Calculated properties

crystal; space group; functional; remark; result
rhombohedral SbScF₆; R3̄; DFT-PBEsol; doubtful; reciprocal of the direction-averaged inverse hole effective mass 0.831 mₑ
Sc2PbTiO6; R3; r²SCAN+rVV10; -; reciprocal of the direction-averaged inverse hole effective mass 6.574 mₑ
tetragonal InMn₂CuS₄; I4̄2m; PBEsol+U; -; "reciprocal of the direction-averaged inverse hole effective mass 0.702 mₑ; maximum atom-resolved spin moment 4.467 Bohr magnetons"
AgZnAsSe4; I-4; r²SCAN+D3(BJ)-ATM; -; reciprocal of the direction-averaged inverse hole effective mass 0.283 mₑ
tetragonal MgGe₂S₂Se; I4/mmm; DFT (r2SCAN); -; "reciprocal of the direction-averaged inverse hole effective mass 0.103 mₑ; median energy of optical transitions 2.470 eV"
PoAlGaO4; I-4m2; DFT (r2SCAN); -; reciprocal of the direction-averaged inverse hole effective mass 1.338 mₑ
monoclinic La₃HF₂Cl₆; Cm; HSE06+D3(BJ); doubtful; reciprocal of the direction-averaged inverse hole effective mass 3.557 mₑ
monoclinic Zn₄STe₃; Cm; DFT (r2SCAN); -; reciprocal of the direction-averaged inverse hole effective mass 0.254 mₑ
tetragonal ZnCd₂BeTe₄; I4̄; DFT (r2SCAN); -; reciprocal of the direction-averaged inverse hole effective mass 0.257 mₑ
K2PF5; I4mm; mBEEF; doubtful; reciprocal of the direction-averaged inverse hole effective mass 5.224 mₑ
HgMg3TeSe3; R3m; DFT-PBEsol; -; "reciprocal of the direction-averaged inverse hole effective mass 0.305 mₑ; Voigt–Reuss–Hill shear modulus 13.80 GPa; isotropic Young's modulus in the Voigt–Reuss–Hill (VRH) scheme 37.52 GPa; highest zone-center phonon frequency of the computed cell 285.2 cm⁻¹; mixing energy relative to HgMg₃Se₄ and HgMg₃Te₄ in the P4̄3m structure 11.50 meV per atom; Poisson's ratio (Hill) 0.360"
CsRb3AuI2Cl; Pm; DFT (r2SCAN); doubtful; reciprocal of the direction-averaged inverse hole effective mass 2.116 mₑ